DFT results

[PET-OMat-S+D3(BJ) (machine-learned potential)] rock-salt BaS in Fm-3m, +0.8% biaxial strain in the (001) plane: E(ε) − E(0) = 1.413 meV per atom, half-trace of the in-plane stress tensor (compression negative) = 0.841 GPa
[DFT (PBE)] rock-salt SrO in No. 225, ε_biax = -3% in the (001) plane: E(ε) − E(0) = 20.12 meV per atom, half-trace of the in-plane stress tensor (compression negative) = -6.582 GPa
[PET-OMat-S (machine-learned potential)] AlSb, ε_biax = +1.5% in the (001) plane: E(ε) − E(0) = 2.968 meV per atom, half-trace of the in-plane stress tensor (compression negative) = 1.061 GPa
[DFT (PBE)] AlAs, ε_biax = +0.75% in the (110) plane: E(ε) − E(0) = 1.138 meV per atom, half-trace of the in-plane stress tensor (compression negative) = 1.060 GPa
[PBE+D3(BJ)] SrGaSnH in No. 156, ε_biax = +1.6% in the (0001) plane: E(ε) − E(0) = 4.157 meV per atom, half-trace of the in-plane stress tensor (compression negative) = 1.837 GPa
[r2SCAN meta-GGA] YSeH in No. 187, +0.8% uniaxial deformation along [112̄0]: E(ε) − E(0) = 0.498 meV per atom, uniaxial stress (tension positive) = 1.264 GPa
[RPBE] GaAlN₂ in No. 156, ε_biax = +2.4% in the (0001) plane: E(ε) − E(0) = 15.65 meV per atom, half-trace of the in-plane stress tensor (compression negative) = 8.949 GPa
[DFT-LDA] rock-salt NaCl in Fm-3m, +0.75% biaxial strain in the (001) plane: E(ε) − E(0) = 0.585 meV per atom, half-trace of the in-plane stress tensor (compression negative) = 0.588 GPa
[PET-MAD-S 1.6 (machine-learned potential)] Ba₂N in No. 166, under +2.25% shear between [112̄0] and [0001]: E(ε) − E(0) = 0.182 meV per atom, shear stress = 0.070 GPa
[r2SCAN meta-GGA] Au₂S in No. 224, (001) biaxial strain, ε∥ = +2%, ε⊥ = 0: E(ε) − E(0) = 9.100 meV per atom, half-trace of the in-plane stress tensor (compression negative) = 2.901 GPa
[PBE+D3] alpha-LiAlO₂, under +1.12% shear between [0001] and [11̄00]: E(ε) − E(0) = 0.189 meV per atom, shear stress = 0.832 GPa
[DFT (PBE)] BaCO3 in R3m, +3% uniaxial strain along [0001]: E(ε) − E(0) = 1.114 meV per atom, uniaxial stress (tension positive) = 0.778 GPa
[BKS (force field)] rutile-type SiO₂, +1% uniaxial deformation along [110]: E(ε) − E(0) = 1.447 meV per atom, uniaxial stress (tension positive) = 6.005 GPa
[optB88-vdW] gamma-TiAl in No. 123, ε_biax = +1.5% in the (001) plane (remark: doubtful): E(ε) − E(0) = 3.523 meV per atom
[PET-MAD-S 1.6 (machine-learned potential)] Mg2SiO4 in Fd-3m, -1.6% biaxial strain in the (001) plane: E(ε) − E(0) = 5.809 meV per atom, half-trace of the in-plane stress tensor (compression negative) = -6.461 GPa
[GFN1-xTB (tight binding)] W, ε_biax = -1% in the (001) plane: E(ε) − E(0) = 4.594 meV per atom, half-trace of the in-plane stress tensor (compression negative) = -4.280 GPa
[CHGNet 0.3.0 (machine-learned potential)] MgO, under +6.75% shear between [001] and [110]: E(ε) − E(0) = 12.08 meV per atom, shear stress = 6.007 GPa
[DFT (PBEsol)] LiNO3 in R-3c, +2.4% biaxial strain in the (0001) plane: E(ε) − E(0) = 3.056 meV per atom, half-trace of the in-plane stress tensor (compression negative) = 2.674 GPa
[MACE-MPA-0 (machine-learned potential)] zinc-blende ZnS, +2% uniaxial deformation along [110]: E(ε) − E(0) = 2.057 meV per atom, uniaxial stress (tension positive) = 1.629 GPa
[SevenNet-l3i5 (machine-learned potential)] vacancy-ordered double perovskite Cs₂TeI₆, ε_biax = +2.4% in the (001) plane: E(ε) − E(0) = 1.587 meV per atom, half-trace of the in-plane stress tensor (compression negative) = 0.199 GPa
[PET-OMat-S+D3(BJ) (machine-learned potential)] InP, ε_biax = +1.5% in the (001) plane: E(ε) − E(0) = 2.759 meV per atom, half-trace of the in-plane stress tensor (compression negative) = 1.154 GPa
[DFT (PBEsol)] BeZnSe₂ in No. 160, (0001) biaxial strain, ε∥ = +1.5%, ε⊥ = 0: E(ε) − E(0) = 3.926 meV per atom, half-trace of the in-plane stress tensor (compression negative) = 2.358 GPa
[PET-OMAD-S (machine-learned potential)] ScAlN2 in P-4m2, -1% biaxial strain in the (001) plane: E(ε) − E(0) = 1.530 meV per atom, half-trace of the in-plane stress tensor (compression negative) = -2.033 GPa
[Tersoff (force field)] Ge₅Si in No. 156, (112̄0) biaxial strain, ε∥ = +2.25%, ε⊥ = 0: E(ε) − E(0) = 13.20 meV per atom, half-trace of the in-plane stress tensor (compression negative) = 4.031 GPa
[DFT (PBE)] zinc-blende ZnSe in F-43m, -1% biaxial strain in the (111) plane: E(ε) − E(0) = 1.836 meV per atom, half-trace of the in-plane stress tensor (compression negative) = -1.270 GPa
[PBE+D3(BJ)] rhombohedral perovskite LaAlO₃, ε_biax = +0.5% in the (0001) plane: E(ε) − E(0) = 0.732 meV per atom, half-trace of the in-plane stress tensor (compression negative) = 2.096 GPa
[modified Tersoff (force field)] hexagonal diamond Si in No. 194, +1% uniaxial deformation along [112̄0]: E(ε) − E(0) = 1.122 meV per atom, uniaxial stress (tension positive) = 1.802 GPa
[PET-MAD-S 1.6+D3(BJ) (machine-learned potential)] zinc-blende GaAs in F-43m, +4.5% biaxial strain in the (001) plane: E(ε) − E(0) = 27.68 meV per atom, half-trace of the in-plane stress tensor (compression negative) = 4.306 GPa
[PET-OMat-S+D3(BJ) (machine-learned potential)] SrMg₂Sb₂ in No. 164, ε_biax = -1% in the (0001) plane: E(ε) − E(0) = 1.670 meV per atom, half-trace of the in-plane stress tensor (compression negative) = -0.917 GPa
[SCAN] rutile GeO₂ in No. 136, (001) biaxial strain, ε∥ = -3.6%, ε⊥ = 0: E(ε) − E(0) = 50.09 meV per atom, half-trace of the in-plane stress tensor (compression negative) = -25.20 GPa
[DFT (PBE)] Zn₂SSe in No. 115, ε_biax = -1% in the (001) plane: E(ε) − E(0) = 1.396 meV per atom, half-trace of the in-plane stress tensor (compression negative) = -0.900 GPa
[DFT-LDA] AlBN2 in Pm, +5.4% shear strain between [010] and [100]: E(ε) − E(0) = 2.767 meV per atom, shear stress = 1.785 GPa